Within PBEsol on HSE06 geometries, Al on In's site with added H (charge +1; 3.5 Å into the amorphous In2O3 from the interface; nearest its centre are O at 1.5 Å, Al at 1.6 Å and H at 1.6 Å) in a stack of bilayer of a-HfO2 on top of a-In2O3 (remark: atoms' shifts narrowly missed their lab check; one small model of the interface; includes a wider rearrangement of the stack) is found to have an O 1s ΔBE due to the defect (initial state, single atom, r = 1.5 Å from the defect centre) of 1.03 eV, an O 1s ΔBE due to the defect (initial state, single atom, r = 1.8 Å from the defect centre) of -0.33 eV, an O 1s ΔBE due to the defect (initial state, single atom, r = 2.1 Å from the defect centre) of 0.15 eV, an O 1s ΔBE due to the defect (initial state, single atom, r = 2.6 Å from the defect centre) of 0.41 eV, an In 3d ΔBE due to the defect (initial state, single atom, r = 2.9 Å from the defect centre) of 0.30 eV and an O 1s ΔBE due to the defect (initial state, single atom, r = 2.9 Å from the defect centre) of 0.16 eV.
Within PBEsol on HSE06 geometries, an O vacancy (charge +2; 3.5 Å into the amorphous La2O3 from the interface; nearest its centre are O at 2.2 Å, O at 2.4 Å and La at 2.6 Å) in a stack of bilayer of a-La2O3 on top of a-HfO2 (remark: atoms' shifts narrowly missed their lab check; one small model of the interface; includes a wider rearrangement of the stack) is found to have an O 1s ΔBE due to the defect (initial state, single atom, r = 2.2 Å from the defect centre) of 0.26 eV, an O 1s ΔBE due to the defect (initial state, single atom, r = 2.4 Å from the defect centre) of 0.12 eV, a defect-induced initial-state La 3d binding-energy shift for one atom 2.6 Å from the defect center (lower-valued of 2 site types at that distance) of 0.04 eV, a defect-induced La 3d core-level binding energy shift (initial-state approximation, single atom at 2.6 Å from the defect centre, higher-valued of 2 groups there) of 0.26 eV, a La 3d ΔBE due to the defect (initial state, single atom, r = 2.8 Å from the defect centre) of 0.19 eV and a La 3d ΔBE due to the defect (initial state, single atom, r = 3.0 Å from the defect centre) of 0.20 eV.
Within PBEsol on HSE06 geometries, an O vacancy with added H (charge +3; 1.1 Å into the amorphous In3GaZn2O8 from the interface; nearest its centre are H at 0.0 Å, O at 1.0 Å and O at 1.7 Å) in a stack of bilayer of a-HfO2 on top of a-In3GaZn2O8 (remark: atoms' shifts narrowly missed their lab check; one small model of the interface; includes a wider rearrangement of the stack; atoms move off their sites; the passivant doesn't stay bonded at the defect) is found to have an O 1s ΔBE due to the defect (initial state, single atom, r = 1.0 Å from the defect centre) of 0.97 eV, an O 1s ΔBE due to the defect (initial state, single atom, r = 1.7 Å from the defect centre) of 0.08 eV, a Zn 2p ΔBE due to the defect (initial state, single atom, r = 2.4 Å from the defect centre) of 0.37 eV, an In 3d ΔBE due to the defect (initial state, single atom, r = 2.6 Å from the defect centre) of 0.41 eV, a Zn 2p ΔBE due to the defect (initial state, single atom, r = 2.7 Å from the defect centre) of 0.66 eV and an O 1s ΔBE due to the defect (initial state, single atom, r = 2.8 Å from the defect centre) of 1.09 eV.
Within PBEsol on HSE06 geometries, an O vacancy (charge +2; 2.0 Å into the amorphous InGaZn4O7 from the interface; nearest its centre are O at 0.8 Å, Ga at 1.8 Å and Zn at 2.1 Å) in a stack of bilayer of a-HfO2 on top of a-InGaZn4O7 (remark: atoms' shifts narrowly missed their lab check; one small model of the interface; includes a wider rearrangement of the stack; atoms move off their sites) is found to have an initial-state contribution to the defect-induced O 1s binding-energy shift ΔEB, averaged over 2 atoms at a distance of 2.9 Å from the defect center of 0.43 eV, an In 3d ΔBE due to the defect (initial state, single atom, r = 3.1 Å from the defect centre) of 0.56 eV, an O 1s ΔBE due to the defect (initial state, single atom, r = 3.1 Å from the defect centre) of 0.54 eV, a Zn 2p ΔBE due to the defect (initial state, single atom, r = 3.1 Å from the defect centre) of 0.09 eV, an O 1s ΔBE due to the defect (initial state, single atom, r = 3.2 Å from the defect centre) of 0.44 eV and an O 1s ΔBE due to the defect (initial state, single atom, r = 3.3 Å from the defect centre) of 0.26 eV.
Within PBEsol on HSE06 geometries, a regular Si-Si bond with added 2 H (charge 0; 1.2 Å into the amorphous SiO2 from the interface; nearest its centre are Si at 1.2 Å, H at 1.3 Å and O at 1.5 Å) in a stack of Si(001) with an overlayer of SiO2 (remark: atoms' shifts narrowly missed their lab check; one small model of the interface) is found to have an O 1s ΔBE due to the defect (initial state, single atom, r = 5.0 Å from the defect centre) of 0.02 eV, a defect-induced initial-state Si 2p binding-energy shift for one atom 5.2 Å from the defect center (lower-valued of 2 site types at that distance) of -0.16 eV and a defect-induced Si 2p core-level binding energy shift (initial-state approximation, single atom at 5.2 Å from the defect centre, higher-valued of 2 groups there) of 0.03 eV.
Within PBEsol on HSE06 geometries, an O vacancy (charge 0; 2.1 Å into the amorphous Al2O3 from the interface; nearest its centre are Al at 1.5 Å, Al at 1.5 Å and O at 2.6 Å) in a stack of bilayer of a-Al2O3 on top of a-In3GaZn2O8 (remark: atoms' shifts narrowly missed their lab check; one small model of the interface) is found to have a defect-induced O 1s BE shift without final-state effects (one atom 2.9 Å from the defect center, 3rd highest signed value of the 3 site types there) of -0.07 eV, a defect-induced O 1s core-level binding energy shift (initial-state approximation, single atom at 2.9 Å from the defect centre, 2nd highest in value of 3 groups there) of 0.04 eV, an initial-state contribution to the defect-induced O 1s binding-energy shift ΔEB of an individual atom 2.9 Å from the defect center (algebraically largest of 3 distinct shifts at that distance) of 0.15 eV, an Al 2p ΔBE due to the defect (initial state, single atom, r = 2.9 Å from the defect centre) of -0.02 eV, an Al 2p ΔBE due to the defect (initial state, single atom, r = 3.1 Å from the defect centre) of 0.02 eV and an Al 2p ΔBE due to the defect (initial state, single atom, r = 3.2 Å from the defect centre) of -0.01 eV.
An O vacancy (4.1 Å into the monoclinic HfO2(010) from the electrode's outer plane; nearest its centre are O at 0.5 Å, Hf at 1.9 Å and Hf at 2.2 Å) in a stack of monoclinic HfO2(010) between Pt(111) electrodes was studied in PBEsol on r2SCAN geometries (remark: atoms' shifts narrowly missed their lab check; one small model of the interface; atoms move off their sites; the defect has rebonded away from its first site), where its O 1s ΔBE due to the defect (initial state, single atom, r = 3.4 Å from the defect centre) equals 0.02 eV, its O 1s ΔBE due to the defect (initial state, single atom, r = 3.5 Å from the defect centre) equals 0.10 eV, its Hf 4f ΔBE due to the defect (initial state, single atom, r = 3.5 Å from the defect centre) equals 0.09 eV and its O 1s ΔBE due to the defect (initial state, single atom, r = 3.6 Å from the defect centre) equals 0.23 eV.
Within PBEsol on HSE06 geometries, interstitial H (charge -1; 1.8 Å into the amorphous SiO2 from the interface; nearest its centre are H at 0.0 Å, Hf at 1.8 Å and O at 2.6 Å) in a stack of amorphous HfO2 on amorphous SiO2 (remark: atoms' shifts narrowly missed their lab check; one small model of the interface) is found to have an O 1s ΔBE due to the defect (initial state, single atom, r = 3.2 Å from the defect centre) of -0.18 eV, an O 1s ΔBE due to the defect (initial state, single atom, r = 3.3 Å from the defect centre) of -0.23 eV, a Si 2p ΔBE due to the defect (initial state, single atom, r = 3.4 Å from the defect centre) of -0.25 eV, a Si 2p ΔBE due to the defect (initial state, single atom, r = 3.5 Å from the defect centre) of -0.33 eV, a Si 2p ΔBE due to the defect (initial state, single atom, r = 3.6 Å from the defect centre) of -0.23 eV and an O 1s ΔBE due to the defect (initial state, single atom, r = 3.6 Å from the defect centre) of -0.18 eV.
An O vacancy (charge +2; 2.2 Å into the amorphous InGaZnO4 from the interface; nearest its centre are Zn at 2.0 Å, Ga at 2.0 Å and O at 2.1 Å) in a stack of bilayer of a-SiO2 on top of a-InGaZnO4 was studied in PBEsol on HSE06 geometries (remark: atoms' shifts narrowly missed their lab check; one small model of the interface; includes a wider rearrangement of the stack; an unsure alignment; the defect has rebonded away from its first site), where its O 1s ΔBE due to the defect (initial state, single atom, r = 3.4 Å from the defect centre) equals -0.09 eV, its defect-induced initial-state O 1s binding-energy shift for one atom 3.5 Å from the defect center (lower-valued of 2 site types at that distance) equals -0.04 eV, its defect-induced O 1s core-level binding energy shift (initial-state approximation, single atom at 3.5 Å from the defect centre, higher-valued of 2 groups there) equals 0.42 eV, its In 3d ΔBE due to the defect (initial state, single atom, r = 3.6 Å from the defect centre) equals 0.05 eV and its O 1s ΔBE due to the defect (initial state, single atom, r = 3.8 Å from the defect centre) equals -0.61 eV.
Interstitial C (charge 0; 1.1 Å into the amorphous SiO2 from the interface; nearest its centre are C at 0.0 Å, O at 1.3 Å and O at 1.3 Å) in a stack of SiO2 film on (1-100)-oriented 4H-SiC was studied in PBEsol on HSE06 geometries (remark: atoms' shifts narrowly missed their lab check; one small model of the interface), where its O 1s ΔBE due to the defect (initial state, single atom, r = 3.4 Å from the defect centre) equals 0.12 eV, its Si 2p ΔBE due to the defect (initial state, single atom, r = 3.4 Å from the defect centre) equals 0.29 eV, its Si 2p ΔBE due to the defect (initial state, single atom, r = 3.5 Å from the defect centre) equals -0.22 eV and its O 1s ΔBE due to the defect (initial state, single atom, r = 3.6 Å from the defect centre) equals 0.20 eV.
Within PBEsol on HSE06 geometries, W on Ga's site with added F (charge +2; at the interface; nearest its centre are O at 1.7 Å, F at 1.7 Å and W at 1.7 Å) in a stack of bilayer of a-Al2O3 on top of a-InGaZnO4 (remark: atoms' shifts narrowly missed their lab check; one small model of the interface; includes a wider rearrangement of the stack; atoms move off their sites) is found to have a defect-induced initial-state O 1s binding-energy shift for one atom 3.2 Å from the defect center (lower-valued of 2 site types at that distance) of 0.38 eV, a defect-induced O 1s core-level binding energy shift (initial-state approximation, single atom at 3.2 Å from the defect centre, higher-valued of 2 groups there) of 0.66 eV, an Al 2p ΔBE due to the defect (initial state, single atom, r = 3.3 Å from the defect centre) of 0.65 eV, an O 1s ΔBE due to the defect (initial state, single atom, r = 3.3 Å from the defect centre) of 0.74 eV, an Al 2p ΔBE due to the defect (initial state, single atom, r = 3.4 Å from the defect centre) of 0.45 eV and an O 1s ΔBE due to the defect (initial state, single atom, r = 3.5 Å from the defect centre) of 0.98 eV.
Within PBEsol on HSE06 geometries, an O vacancy (charge 0; 5.6 Å into the amorphous ZrO2 from the interface; nearest its centre are Zr at 2.3 Å, O at 2.3 Å and Zr at 2.3 Å) in a stack of bilayer of a-ZrO2 on top of a-Al2O3 (remark: atoms' shifts narrowly missed their lab check; one small model of the interface) is found to have a defect-induced initial-state O 1s binding-energy shift for one atom 2.9 Å from the defect center (lower-valued of 2 site types at that distance) of -0.06 eV, a defect-induced O 1s core-level binding energy shift (initial-state approximation, single atom at 2.9 Å from the defect centre, higher-valued of 2 groups there) of 0.05 eV, an O 1s ΔBE due to the defect (initial state, single atom, r = 3.0 Å from the defect centre) of 0.05 eV, an O 1s ΔBE due to the defect (initial state, single atom, r = 3.1 Å from the defect centre) of -0.03 eV, a Zr 3d ΔBE due to the defect (initial state, single atom, r = 3.1 Å from the defect centre) of -0.20 eV and a defect-induced initial-state O 1s binding-energy shift for one atom 3.3 Å from the defect center (lower-valued of 2 site types at that distance) of -0.08 eV.
Interstitial H (charge +1; 1.2 Å into the amorphous Al2O3 from the interface at the Si face (0001) of 4H-SiC; nearest its centre are H at 0.0 Å, O at 1.0 Å and Si at 2.3 Å) in a stack of Al2O3 film on (0001)-oriented 4H-SiC was studied in PBEsol on HSE06 geometries (remark: atoms' shifts narrowly missed their lab check; one small model of the interface), where its O 1s ΔBE due to the defect (initial state, single atom, r = 2.9 Å from the defect centre) equals 0.13 eV, its C 1s ΔBE due to the defect (initial state, single atom, r = 2.9 Å from the defect centre) equals 0.42 eV, its Si 2p ΔBE due to the defect (initial state, single atom, r = 3.0 Å from the defect centre) equals 0.33 eV, its Al 2p ΔBE due to the defect (initial state, single atom, r = 3.0 Å from the defect centre) equals 0.19 eV, its O 1s ΔBE due to the defect (initial state, single atom, r = 3.1 Å from the defect centre) equals 0.26 eV and its C 1s ΔBE due to the defect (initial state, single atom, r = 3.2 Å from the defect centre) equals 0.51 eV.
An O dangling bond (backed by two Al) (charge -1; 1.6 Å into the amorphous Al2O3 from the interface; nearest its centre are O at 0.0 Å, Al at 1.7 Å and Al at 1.7 Å) in a stack of Al2O3 (amorphous) on MoS2 (monolayer) was studied in PBEsol on HSE06+D3(BJ) geometries (remark: atoms' shifts narrowly missed their lab check; one small model of the interface), where its O 1s ΔBE due to the defect (initial state, single atom, r = 0.0 Å from the defect centre) equals -3.33 eV, its initial-state contribution to the defect-induced Al 2p binding-energy shift ΔEB, averaged over 2 atoms at a distance of 1.7 Å from the defect center equals -1.29 eV, its O 1s ΔBE due to the defect (initial state, single atom, r = 2.7 Å from the defect centre) equals -0.87 eV, its O 1s ΔBE due to the defect (initial state, single atom, r = 2.8 Å from the defect centre) equals -0.63 eV, its O 1s ΔBE due to the defect (initial state, single atom, r = 2.9 Å from the defect centre) equals -0.55 eV and its O 1s ΔBE due to the defect (initial state, single atom, r = 3.0 Å from the defect centre) equals -0.54 eV.
Interstitial H (charge -1; 0.5 Å into the amorphous SiO2 from the interface; nearest its centre are H at 0.0 Å, Hf at 1.8 Å and O at 2.6 Å) in a stack of amorphous Hf0.5Zr0.5O2 on amorphous SiO2 was studied in PBEsol on HSE06 geometries (remark: atoms' shifts narrowly missed their lab check; one small model of the interface; includes a wider rearrangement of the stack), where its defect-induced O 1s BE shift without final-state effects (one atom 2.9 Å from the defect center, 3rd highest signed value of the 3 site types there) equals -0.23 eV, its defect-induced O 1s core-level binding energy shift (initial-state approximation, single atom at 2.9 Å from the defect centre, 2nd highest in value of 3 groups there) equals -0.13 eV, its initial-state contribution to the defect-induced O 1s binding-energy shift ΔEB of an individual atom 2.9 Å from the defect center (algebraically largest of 3 distinct shifts at that distance) equals 0.61 eV, its Si 2p ΔBE due to the defect (initial state, single atom, r = 3.1 Å from the defect centre) equals -0.31 eV, its initial-state contribution to the defect-induced O 1s binding-energy shift ΔEB, averaged over 2 atoms at a distance of 3.2 Å from the defect center equals -0.19 eV and its Si 2p ΔBE due to the defect (initial state, single atom, r = 3.3 Å from the defect centre) equals 0.35 eV.
An O dangling bond (backed by one Hf) (charge -1; 2.0 Å into the amorphous HfO2 from the interface; nearest its centre are O at 0.0 Å, Hf at 1.9 Å and Hf at 2.1 Å) in a stack of HfO2 (amorphous) on WS2 (monolayer) was studied in PBEsol on HSE06+D3(BJ) geometries (remark: atoms' shifts narrowly missed their lab check; one small model of the interface), where its O 1s ΔBE due to the defect (initial state, single atom, r = 0.0 Å from the defect centre) equals -0.71 eV, its Hf 4f ΔBE due to the defect (initial state, single atom, r = 1.9 Å from the defect centre) equals -0.38 eV, its Hf 4f ΔBE due to the defect (initial state, single atom, r = 2.1 Å from the defect centre) equals -0.15 eV, its defect-induced initial-state O 1s binding-energy shift for one atom 2.6 Å from the defect center (lower-valued of 2 site types at that distance) equals -0.72 eV, its defect-induced O 1s core-level binding energy shift (initial-state approximation, single atom at 2.6 Å from the defect centre, higher-valued of 2 groups there) equals -0.41 eV and its initial-state contribution to the defect-induced O 1s binding-energy shift ΔEB, averaged over 2 atoms at a distance of 2.7 Å from the defect center equals -0.22 eV.
Within PBEsol on HSE06+D3(BJ) geometries, an O vacancy (charge +2; 5.1 Å into the amorphous HfO2 from the interface; nearest its centre are O at 1.9 Å, O at 2.0 Å and Hf at 2.2 Å) in a stack of HfO2 (amorphous) on MoS2 (monolayer) (remark: atoms' shifts narrowly missed their lab check; one small model of the interface; includes a wider rearrangement of the stack) is found to have an O 1s ΔBE due to the defect (initial state, single atom, r = 3.5 Å from the defect centre) of 0.39 eV, an O 1s ΔBE due to the defect (initial state, single atom, r = 3.6 Å from the defect centre) of 0.50 eV, a Hf 4f ΔBE due to the defect (initial state, single atom, r = 3.7 Å from the defect centre) of 0.32 eV, a Hf 4f ΔBE due to the defect (initial state, single atom, r = 3.8 Å from the defect centre) of 0.07 eV and an O 1s ΔBE due to the defect (initial state, single atom, r = 3.8 Å from the defect centre) of 0.69 eV.
N on O's site with added H (charge +4; spin moment 2 μB; 0.4 Å into the amorphous InGa3Zn2O8 from the interface; nearest its centre are O at 1.3 Å, Al at 1.9 Å and O at 1.9 Å) in a stack of amorphous Al2O3 on amorphous InGa3Zn2O8 was studied in PBEsol on HSE06 geometries (remark: atoms' shifts narrowly missed their lab check; one small model of the interface; includes a wider rearrangement of the stack; an unsure alignment), where its O 1s ΔBE due to the defect (initial state, single atom, r = 1.3 Å from the defect centre) equals -0.03 eV, its Al 2p ΔBE due to the defect (initial state, single atom, r = 1.9 Å from the defect centre) equals 0.15 eV, its O 1s ΔBE due to the defect (initial state, single atom, r = 1.9 Å from the defect centre) equals 2.90 eV, its Al 2p ΔBE due to the defect (initial state, single atom, r = 2.3 Å from the defect centre) equals 0.44 eV, its O 1s ΔBE due to the defect (initial state, single atom, r = 2.4 Å from the defect centre) equals 0.81 eV and its Zn 2p ΔBE due to the defect (initial state, single atom, r = 2.6 Å from the defect centre) equals 1.06 eV.
An O vacancy (charge +2; 6.6 Å into the amorphous HfO2 from the interface; nearest its centre are O at 1.9 Å, Hf at 2.1 Å and Hf at 2.4 Å) in a stack of HfO2 on Si(001) was studied in PBEsol on HSE06 geometries (remark: atoms' shifts narrowly missed their lab check; one small model of the interface), where its defect-induced initial-state O 1s binding-energy shift for one atom 2.9 Å from the defect center (lower-valued of 2 site types at that distance) equals 0.28 eV, its defect-induced O 1s core-level binding energy shift (initial-state approximation, single atom at 2.9 Å from the defect centre, higher-valued of 2 groups there) equals 0.37 eV, its Hf 4f ΔBE due to the defect (initial state, single atom, r = 2.9 Å from the defect centre) equals 0.40 eV, its defect-induced initial-state O 1s binding-energy shift for one atom 3.1 Å from the defect center (lower-valued of 2 site types at that distance) equals 0.20 eV, its defect-induced O 1s core-level binding energy shift (initial-state approximation, single atom at 3.1 Å from the defect centre, higher-valued of 2 groups there) equals 0.63 eV and its defect-induced initial-state O 1s binding-energy shift for one atom 3.2 Å from the defect center (lower-valued of 2 site types at that distance) equals 0.20 eV.
An O vacancy (charge 0; 0.8 Å into the β-Ga2O3 from the interface; nearest its centre are Ga at 1.5 Å, Ga at 1.9 Å and Ga at 2.3 Å) in a stack of amorphous Al2O3 on β-Ga2O3(-201) was studied in PBEsol on HSE06 geometries (remark: atoms' shifts narrowly missed their lab check; one small model of the interface; the glass has partly ordered), where its defect-induced initial-state O 1s binding-energy shift for one atom 2.9 Å from the defect center (lower-valued of 2 site types at that distance) equals -0.02 eV, its defect-induced O 1s core-level binding energy shift (initial-state approximation, single atom at 2.9 Å from the defect centre, higher-valued of 2 groups there) equals 0.26 eV, its defect-induced initial-state O 1s binding-energy shift for one atom 3.0 Å from the defect center (lower-valued of 2 site types at that distance) equals -0.28 eV, its defect-induced O 1s core-level binding energy shift (initial-state approximation, single atom at 3.0 Å from the defect centre, higher-valued of 2 groups there) equals 0.18 eV, its initial-state contribution to the defect-induced O 1s binding-energy shift ΔEB, averaged over 3 atoms at a distance of 3.1 Å from the defect center equals 0.00 eV and its Al 2p ΔBE due to the defect (initial state, single atom, r = 3.1 Å from the defect centre) equals 0.03 eV.
Within PBEsol on HSE06 geometries, an O vacancy (charge 0; 5.1 Å into the amorphous SiO2 from the interface; nearest its centre are Si at 1.3 Å, Si at 1.3 Å and O at 2.1 Å) in a stack of layer of SiO2 on top of Si3N4 (remark: atoms' shifts narrowly missed their lab check; one small model of the interface) is found to have an O 1s ΔBE due to the defect (initial state, single atom, r = 3.9 Å from the defect centre) of -0.04 eV, a Si 2p ΔBE due to the defect (initial state, single atom, r = 4.0 Å from the defect centre) of 0.03 eV and a Si 2p ΔBE due to the defect (initial state, single atom, r = 4.1 Å from the defect centre) of 0.00 eV.
La on Zr's site (2.5 Å into the orthorhombic Hf0.5Zr0.5O2 from the electrode's outer plane that the polarization points towards; nearest its centre are La at 0.0 Å, O at 2.3 Å and O at 2.4 Å) in a stack of TiN(111)/o-Hf0.5Zr0.5O2/TiN(111) capacitor was studied in PBEsol on r2SCAN geometries (remark: atoms' shifts narrowly missed their lab check; one small model of the interface; the stack's own moments are left out), where its O 1s ΔBE due to the defect (initial state, single atom, r = 3.0 Å from the defect centre) equals 0.10 eV, its Ti 2p ΔBE due to the defect (initial state, single atom, r = 3.3 Å from the defect centre) equals -0.08 eV, its defect-induced initial-state Hf 4f binding-energy shift for one atom 3.5 Å from the defect center (lower-valued of 2 site types at that distance) equals -0.12 eV, its defect-induced Hf 4f core-level binding energy shift (initial-state approximation, single atom at 3.5 Å from the defect centre, higher-valued of 2 groups there) equals -0.05 eV, its defect-induced initial-state Hf 4f binding-energy shift for one atom 3.6 Å from the defect center (lower-valued of 2 site types at that distance) equals -0.16 eV and its defect-induced Hf 4f core-level binding energy shift (initial-state approximation, single atom at 3.6 Å from the defect centre, higher-valued of 2 groups there) equals -0.06 eV.